Simulation summary

Within r²SCAN, MgHgS2 (Pna21) is found to have a m*h,b of 1.5 m0, a hole mass along the a-axis of 1.6 m0 and a hole effective mass along [001] of 2.0 m0. Within r²SCAN+U, FeBPO₄(OH)₂ (P3₂21) is found to have a hole effective mass along [001] of 5.5 m0. BaNd₂Mo₄O₁₆ (C2/c) was studied in r²SCAN, where its mh at 2° to the (100) plane normal equals 3.8 m0, its m*h,b equals 6.4 m0 and its hole eff. mass (2° from c) equals 12 m0. CsCu₂Br₂Cl (Cmcm) was studied in r²SCAN+rVV10, where its hole mass along the a-axis equals 4.1 m0, its m*h,b equals 5.0 m0 and its hole effective mass along [001] equals 6.4 m0. Within r²SCAN, Ca₃Sm₂UP₆ (C2/m) is found to have a mh at 8° to the (100) plane normal of 0.67 m0, a m*h,b of 1.3 m0 and a hole eff. mass (8° from c) of 1.8 m0. Within r²SCAN+rVV10, K₄FeP₂S₈ (P1̄) is found to have a m*h,b of 4.8 m0 and a hole effective mass along a direction 3° from [101̄] of 35 m0. KLiThSe₃ (Cmcm) was studied in r²SCAN+rVV10, where its hole mass along the a-axis equals 1.5 m0, its m*h,b equals 1.7 m0 and its hole effective mass along [001] equals 3.9 m0. Cs₆H₅I (C2/m) was studied in r²SCAN+rVV10, where its mh* along [101] equals 1.6 m0, its mh* along [101̄] equals 3.0 m0 and its m*h,b equals 4.0 m0. Within r²SCAN+rVV10, C₁₃H₁₀BrNO (P1̄) is found to have a hole effective mass along a direction 12° from [111] of 5.6 m0, an effective hole mass along a direction 3° from the a axis of 6.6 m0 and a mh* (25° from b) of 33 m0. CaCu₂F₆ (C2/m) was studied in r²SCAN, where its hole effective mass along a direction 4° from [101̄] equals 18 m0 and its m*h,b equals 22 m0. Rb3CdB5O10 (P21/c) was studied in r²SCAN, where its mh at 3° to the (100) plane normal equals 3.5 m0, its hole eff. mass (3° from c) equals 7.6 m0 and its m*h,b equals 47 m0. C8H6O4 (P21/c) was studied in r²SCAN+rVV10, where its m*h,b equals 1.2 m0, its mh at 12° to the (100) plane normal equals 3.7 m0 and its hole eff. mass (12° from c) equals 16 m0.